A freestanding 0.66-nm-thick (111)-oriented thin film of Rh (metallic rhodium) in Fm-3m (3 atomic layers thick, [10-1] transport direction, T = 300 K) was studied in PBEsol on rescaled r2SCAN geometries (remark: not checked against measurements), where its ballistic conductance per width equals 17.9 G₀/nm, its ballistic conductance per cross-sectional area equals 2.12 ×10¹⁵ S/m², its ratio to the bulk's ballistic conductance per area equals 0.910 and its ratio to the bulk's conductivity (at the same constant relaxation time) equals 0.682.
Within LAK on r2SCAN geometries, a Ga atom (bonded to 5 O; 3.48 Å from the defect) at an O vacancy holding two H (charge +2; as one H on metal and a hydroxyl; the missing O was bonded to 1 In and 2 Ga; nearest metals Ga at 1.8 Å, In at 2.1 Å, Ga at 2.2 Å, In at 3.3 Å and Ga at 3.6 Å) in non-crystalline In-Ga oxide of metal composition In:Ga = 1:2 (remark: such values missed their lab check; a learned potential made the glass; the structure isn't a minimum in HSE06) is found to have a quadrupole coupling C_Q of ⁷¹Ga of -10.5 MHz.
Within LDA, an α-In2Se3/α-In2Se3 bilayer (top layer fourfold side up, bottom layer fourfold side down) undergoing interlayer translation from AbBcA BaCcB to AbBcA CbAaC (biaxial strain ε = +4%, site order: bottom to top, uppercase = anion) (remark: not checked against measurements; rough, as the gap is nearly or fully closed; a change to the β form may be easier than sliding) is found to have a sliding barrier of 33.66 meV per unit cell and a sliding barrier per area of 2.267 meV/Å².
the gas-phase reaction SnCl3(OtBu) → SnCl3(OH) + Me2C=CH2 was studied in transition-state theory on CCSD(T)//PBE0-D3(BJ) (remark: not checked against measurements), where its log10 of the high-pressure rate constant in s⁻¹ (200 °C) equals -10.2, its log10 of the high-pressure rate constant in s⁻¹ (300 °C) equals -5.9 and its log10 of the high-pressure rate constant in s⁻¹ (400 °C) equals -2.9.
Within PBEsol on HSE06 geometries, the model's only O atom bonded to one Hf and one Si in the amorphous HfO2 in a stack of HfO2/SiO2 (La-doped) on Si(001) (remark: atoms' shifts narrowly missed their lab check; one small model of the interface; includes this model's interface dipole) is found to have an initial-state O 1s binding-energy shift (relative to the mean line inside the amorphous SiO2 on the channel's upper face) of -0.85 eV.
Within r2SCAN with semicore states, an In atom (bonded to 6 O at 2.13 to 2.27 Å) in InGaZnO4 in the amorphous state (non-defective cell, melt-quench realization 5) (remark: such values missed their lab check, which had only other elements; a learned potential made the glass; the sign means little, as η is near 1) is found to have a quadrupole coupling C_Q of ¹¹⁵In of 101 MHz.
An O atom (bonded to 3 In and 1 Zn; 3.64 Å from the defect) at interstitial H (charge +1; as a hydroxyl; nearest metals Zn at 2.4 Å, Zn at 2.6 Å, In at 2.7 Å, In at 2.9 Å and Zn at 3.0 Å) in amorphous indium gallium zinc oxide with an atomic ratio of In:Ga:Zn = 5:1:6 was studied in r²SCAN (remark: such values missed their lab check; a learned potential made the glass), where its quadrupole coupling C_Q of ¹⁷O equals -1.98 MHz and its field-gradient asymmetry η equals 0.47.
HfO2:(Sc,F) in the polar Pca2₁ phase, 6.25% cation-site Sc and 3.12% anion-site F (zero stress, one Hf30Sc2O62F2 special quasirandom structure (SQS)) was studied in r²SCAN (remark: not checked against measurements), where its Hill bulk modulus equals 217 GPa and its Hill shear modulus equals 115 GPa.
Mo(NMe2)4 adsorbed on bare θ-TaN(0001), ending in Ta (adsorbed without dissociation, 1.12/nm²) was studied in r2SCAN+rVV10 (remark: the program warned about an electronic state; partly dissociated, with a bond stretched by over 18%; the surface is metastable, as it has a lower form; at best metastable, as a reacted form is lower in r2SCAN+rVV10), where its deformation energy of the surface equals 0.67 eV, its deformation energy of the adsorbate equals 5.86 eV, its interaction energy of the deformed adsorbate and surface equals -11.14 eV and its nonlocal dispersion term of the adsorption energy equals -1.53 eV.
The band of the in-plane vibration of H bonded to three Cu (the lower in wavenumber of 2 such; one mode per cell) at the reacting site after the step aniline → NHPh* + H* (aniline dissociates at a bond to H) on bare Cu(111) (0.9 nm² cell) was studied in r2SCAN+rVV10 (remark: such values missed their lab check in r2SCAN+rVV10; the product may have lower forms), where its harmonic wavenumber equals 798 cm-1 and its harmonic wavenumber with D in place of H equals 566 cm-1.
An O atom (bonded to 1 In, 1 Ga and 1 Zn; to 2 In and 1 Ga without the defect; 3.59 Å from the defect) at interstitial H (charge -1; as a hydroxyl; nearest metals Ga at 2.4 Å, In at 2.6 Å, In at 2.6 Å, In at 2.6 Å and In at 2.9 Å) in amorphous In-Ga-Zn oxide (In:Ga:Zn = 2:2:1) was studied in r²SCAN (remark: such values missed their lab check; a learned potential made the glass; it may ionize in a larger cell; metals trap two of the electrons, and in HSE06 such forms are almost never as stable as charge +1), where its quadrupole coupling C_Q of ¹⁷O equals 4.95 MHz and its field-gradient asymmetry η equals 0.57.
a layer of adsorbed CH3 on Mo/Si-terminated tetragonal MoSi2(110) (slab area 1.25 × 10⁻¹⁴ cm² per cell) was studied in rev-vdW-DF2 (remark: not checked against measurements; lies above a mixture of thinner and denser layers in rev-vdW-DF2), where its mean adsorption energy per adsorbate (negative if bound) (3.2 per nm²) equals -2.01 eV.
Within HSE06-D3(BJ)//r2SCAN+rVV10, the reaction H2(g) + Cl* → H* + HCl(g) (exchange with a surface group; the two bonds swap partners) at a surface Ge atom next to Si on chlorine-passivated silicon (001) surface with 2×1 periodicity (slab model with a 2.36 nm² lateral cell) (remark: not checked against measurements) is found to have an adsorption energy before reaction (negative if bound) of -0.05 eV.
the gas-phase dissociative ionization e⁻ + MoCp2(OMe) → MoCp2 + OCH3⁺ (rearranged) + 2 e⁻ was studied in PBE0-D3(BJ)//ωB97X-D3(BJ) (remark: not checked against measurements), where its thermochemical threshold energy at 0 K equals 9.89 eV.
Within transition-state theory on optB88-vdW//r2SCAN+rVV10, the reaction HfCl4 → HfCl3* + Cl* at a full inhibitor layer of butanethiol (bound by BuSH + OH* → C4H9S* + H2O; 5.7 per nm²), less one molecule per cell, on wz-CoO(0001) with 5.7 bridging OH nm⁻², as a model of the native oxide on cobalt (surface cell area 1.40 nm², p = 10 Pa) (remark: not checked against measurements; from a constrained structure, not a true saddle; in the adsorbed product the ligand only bridges to the surface; other bonds change too; the top may be a constrained point on the way into the layer; this method nearly closes the oxide's gap; with estimated vibrations) is found to have a log10 of the net rate per site in s⁻¹, ignoring competing reactions (150 °C) of -6.2, a log10 of the net rate per site in s⁻¹, ignoring competing reactions (250 °C) of -5.5 and a log10 of the net rate per site in s⁻¹, ignoring competing reactions (350 °C) of -6.4.
Within transition-state theory on CCSD(T)//PBE0-D3(BJ) with Lindemann falloff, the gas-phase reaction Al(CH3CH(CH3)O)(CH3)2 → Al(CH3)3 + CH3CHO (remark: the same calculation in ωB97M-V missed its lab check on main-group rates; the saddle lies below the separated products) is found to have a log10 of the rate constant in s⁻¹ (300 °C, in 100 Pa of N2) of -2.5.
An O atom (bonded to 3 In at 2.09 to 2.12 Å) in amorphous indium gallium zinc oxide with an atomic ratio of In:Ga:Zn = 4:2:3 (non-defective cell, melt-quench realization 1) was studied in r2SCAN with semicore states (remark: such values missed their lab check; a learned potential made the glass; the sign means little, as η is near 1), where its quadrupole coupling C_Q of ¹⁷O equals -4.09 MHz.
An O atom (in ClMoO2; bonded to Mo, and to Zn of the surface) of the adsorbed product of the step O-H* + MoO2Cl2 → O-MoO2Cl* + HCl on hydroxylated wz-ZnO(0001) (5.6 μ-OH nm⁻²) (0.92 nm⁻² coverage) was studied in r2SCAN on r2SCAN+rVV10 geometries (remark: the slab has an unscreened polarization field; the product may have lower forms; less sure, as electrons probably drifted into a level that the hole pulls down), where its Bader charge of O (with the core hole, counting its charge) equals -0.67 e and its adsorbate's gain of Bader electrons with the core hole (which overstates the charge transfer) equals 0.41.
an isolated slab with 6 metal-atom layers built from bulk antipolar Pbca HfO2 in the (100) orientation (HCl adsorbed on both surfaces at 1 per 26 Å² each, indexed to lattice parameters 10.0, 5.2 and 5.0 Å) was studied in HSE06 on r2SCAN+rVV10 geometries (remark: not checked against measurements; sensitive to the arrangement of H), where its magnitude of the difference between its faces' vacuum levels equals 0.00 eV and its change in ionisation energy from the bare film (from the bulk band edge, mean of both faces) equals 0.72 eV.
A Zn atom (neighbours O at 1.93, 1.95, 1.95 and 2.11 Å; nearest metal Zn at 2.75 Å; 3.79 Å from the defect) at an O vacancy (charge +1; the missing O was bonded to 1 Ga and 2 Zn; nearest metals Ga at 1.6 Å, Zn at 1.8 Å, Zn at 2.3 Å, Ga at 3.1 Å and Ga at 3.5 Å) in non-crystalline Ga-Zn oxide of metal composition Ga:Zn = 1:1 was studied in r²SCAN (remark: not checked against measurements; a learned potential made the glass; the isotropic part lacks core polarization; this form is never the stable one in HSE06), where its isotropic ⁶⁷Zn hyperfine coupling equals -4.2 MHz, its principal ⁶⁷Zn hyperfine value (smallest in size) equals -3.9 MHz, its principal ⁶⁷Zn hyperfine value (middle in size) equals -4.3 MHz and its principal ⁶⁷Zn hyperfine value (largest in size) equals -4.6 MHz.
Within PBEsol, randomly placed interstitial N atoms in Ru in P63/mmc (3.1 per 100 lattice sites) is found to have a density of states at the Fermi level of 0.82 states/(eV atom).
Within B2GP-PLYP-D3(BJ)//ωB97X-D3(BJ), the dipolar dissociation (DD) channel e⁻ + PFCl → F⁻ + [PCl]⁺ + e⁻ (gas phase) (remark: not checked against measurements) is found to have a thermochemical threshold energy at 0 K of 10.57 eV.
Within scalar-relativistic r2SCAN, an isolated system of one neutral boron atom and one neutral tantalum atom (best candidate found for the electronic ground state) is found to have an energy of the next electron configuration found above the lowest (0.45 Å apart) of 0.78 eV, an energy of the next electron configuration found above the lowest (0.5 Å apart) of 0.74 eV, an energy of the next electron configuration found above the lowest (0.6 Å apart) of 0.68 eV, an energy of the next electron configuration found above the lowest (0.7 Å apart) of 0.69 eV, an energy of the next electron configuration found above the lowest (0.8 Å apart) of 0.34 eV and an energy of the next electron configuration found above the lowest (1 Å apart) of 0.25 eV.
Within r2SCAN+rVV10, polar o-ZrO2 with 6.25% of the cations replaced by Ti ((001) growth plane, +2% biaxial strain, disorder represented by a single quasi-random Zr30Ti2O64 supercell) is found to have a mean Bader charge of Ti of 2.35 e, a mean Bader charge of Zr of 2.69 e and a mean Bader charge of O of -1.34 e.